Computed values

## tetragonal Zr₂Pd₉Ga [P4/mmm]
DFT (r2SCAN) results
nearest neighbours (Pd–Ga): 2.76 Å
nearest neighbours (Pd–Pd): 2.76 Å
nearest neighbours (Zr–Pd): 2.78 Å

## monoclinic CsAc(HF₂)₂F₂ [C2/c]
DFT (r2SCAN) results
nearest neighbours (H–F): 1.10 Å
nearest neighbours (Ac–F): 2.52 Å
nearest neighbours (Cs–F): 2.87 Å

## CaRh2In9 [P6/mmm]
DFT (r2SCAN) results
nearest neighbours (Rh–In): 2.57 Å
nearest neighbours (Ca–In): 3.76 Å

## tetragonal CrCo₂Zn [P4/mmm]
DFT (r2SCAN) results
nearest neighbours (Cr–Co): 2.45 Å
nearest neighbours (Co–Zn): 2.53 Å

## YScNi2B2C2 [P4mm]
DFT (r2SCAN) results
nearest neighbours (B–C): 1.48 Å
nearest neighbours (Ni–B): 2.05 Å
nearest neighbours (Sc–C): 2.27 Å
nearest neighbours (Y–C): 2.38 Å

## Ca2LaAg3 [Cmmm]
DFT (r2SCAN) results
nearest neighbours (Ca–Ag): 3.19 Å
nearest neighbours (La–Ag): 3.23 Å

## monoclinic Ba₄Au₂O [P2₁/m]
DFT (r2SCAN) results
nearest neighbours (Ba–O): 2.48 Å
nearest neighbours (Ba–Au): 3.29 Å

## cubic Na₂CdPb [F-43m]
DFT (r2SCAN) results
nearest neighbours (Na–Cd): 3.19 Å
nearest neighbours (Na–Na): 3.19 Å
nearest neighbours (Na–Pb): 3.19 Å

## orthorhombic Sc₅PdPt₂ [Pbam]
DFT (r2SCAN) results
nearest neighbours (Sc–Pd): 2.60 Å
nearest neighbours (Sc–Pt): 2.61 Å

## hexagonal Ca₃AsP₂ [P-62m]
r2SCAN+rVV10 results
nearest neighbours (P–P): 2.32 Å
nearest neighbours (As–As): 2.47 Å
nearest neighbours (Ca–P): 2.87 Å

## orthorhombic Nb₁₂NiIn₃ [Pmmm]
DFT (r2SCAN) results
nearest neighbours (Nb–Nb): 2.44 Å
nearest neighbours (Nb–Ni): 2.83 Å
nearest neighbours (Nb–In): 2.91 Å

## Nb2V3As2 [C2/m]
DFT (r2SCAN) results
nearest neighbours (V–As): 2.46 Å
nearest neighbours (Nb–As): 2.68 Å